Formula	Theory	Remark	Formation energy (gas-phase reference states: CH4, NH3, SiH4, H2) [eV]
cyclo[C(CH3)N(CH3)SiN(CH3)] adsorbed on Ru(10-11)	r2SCAN+rVV10//rev-vdW-DF2	the same calculation in rev-vdW-DF2 missed its lab check	1.31